Calculated properties

HSE06 on r2SCAN geometries gives an In atom (bonded to 5 O at 2.03 to 2.45 Å) in In-Ga-O in the amorphous phase (In:Ga at. ratio 2:1) (sample 1, generated by quenching, no defect introduced) (remark: such values missed their lab check, which had only other elements; a learned potential made the glass) a quadrupole coupling C_Q of ¹¹⁵In of 193 MHz. HSE06 on r2SCAN geometries predicts that an In atom (bonded to 4 O; to 5 O without the defect; 2.86 Å from the defect) at an O vacancy (charge +2; the missing O was bonded to 2 In and 1 Zn; nearest metals Zn at 2.4 Å, Zn at 2.8 Å, In at 2.9 Å, Ga at 3.9 Å and Zn at 4.0 Å) in a-InGaZnO4 (low density, 4.75 g/cc) (remark: such values missed their lab check, which had only other elements; a learned potential made the glass; includes a lasting rearrangement of the glass; the sign means little, as η is near 1) has a quadrupole coupling C_Q of ¹¹⁵In of 265 MHz. LAK on r2SCAN geometries predicts that an In atom (neighbours O at 2.11, 2.13, 2.16, 2.17 and 2.30 Å; H at 1.89 Å; nearest metal In at 3.16 Å; 1.89 Å from the defect) at interstitial H (charge -1; as H on metal; nearest metals In at 1.9 Å, In at 2.0 Å, In at 2.9 Å, In at 3.1 Å and In at 3.1 Å) in In2O3 with an amorphous structure (remark: such values missed their lab check, which had only other elements; a learned potential made the glass; usually not the lowest form at this charge) has a quadrupole coupling C_Q of ¹¹⁵In of -107 MHz and a field-gradient asymmetry η of 0.70. LAK on r2SCAN geometries gives an In atom (bonded to 5 O; 2.69 Å from the defect) at interstitial H (charge +1; as a hydroxyl; nearest metals Ga at 2.4 Å, In at 2.7 Å, In at 2.7 Å, Ga at 3.0 Å and Zn at 3.3 Å) in amorphous In-Ga-Zn oxide (In:Ga:Zn = 1:3:2) (remark: such values missed their lab check, which had only other elements; a learned potential made the glass) a quadrupole coupling C_Q of ¹¹⁵In of 156 MHz. HSE06 on r2SCAN geometries predicts that an In atom (bonded to 6 O; 2.77 Å from the defect) at interstitial H (charge -1; as a hydroxyl; nearest metals Ga at 2.3 Å, Ga at 2.4 Å, Ga at 2.5 Å, In at 2.5 Å and In at 2.8 Å) in amorphous phase of In-Ga-Zn-O with 2:3:1 cation stoichiometry (remark: such values missed their lab check, which had only other elements; a learned potential made the glass; it may ionize in a larger cell; metals trap two of the electrons, and in HSE06 such forms are almost never as stable as charge +1) has a quadrupole coupling C_Q of ¹¹⁵In of -99 MHz. r2SCAN with semicore states gives an In atom (bonded to 5 O at 2.02 to 2.30 Å) in In-Ga-O in the amorphous phase (In:Ga at. ratio 1:1) (sample 3, generated by quenching, no defect introduced) (remark: such values missed their lab check, which had only other elements; a learned potential made the glass; the sign means little, as η is near 1) a quadrupole coupling C_Q of ¹¹⁵In of 196 MHz. HSE06 on r2SCAN geometries predicts that an In atom (bonded to 5 O; 3.73 Å from the defect) at an O vacancy (charge +2; the missing O was bonded to 3 In and 1 Ga; nearest metals Ga at 2.2 Å, In at 2.3 Å, In at 2.4 Å, In at 2.5 Å and Zn at 3.2 Å) in amorphous In-Ga-Zn oxide (In:Ga:Zn = 3:1:2) (remark: such values missed their lab check, which had only other elements; a learned potential made the glass) has a quadrupole coupling C_Q of ¹¹⁵In of 231 MHz. r2SCAN meta-GGA predicts that an In atom (bonded to 6 O at 2.04 to 2.49 Å) in amorphous In-Ga-Zn oxide (In:Ga:Zn = 3:2:1) (defect-free, quenched sample 1) (remark: such values missed their lab check, which had only other elements; a learned potential made the glass) has a quadrupole coupling C_Q of ¹¹⁵In of -355 MHz and a field-gradient asymmetry η of 0.59.